Calculated properties

[rev-vdW-DF2] decomposition of RuCl4* to RuCl3* + Cl* on Ru/Si-terminated RuSi(110) in the CsCl structure type, preloaded with 12.3 H/nm², 0.97 nm² cell (remark: the saddle has no imaginary mode on a rigid slab; the layer rearranges into a higher form than its reference, and a lower one may exist): dTS(Ru-Cl), breaking bond = 4.09 Å, net atomic Bader charges summed over the adsorbate in the transition state = -1.46 e, change in forward activation energy on including zero-point energy = -0.01 eV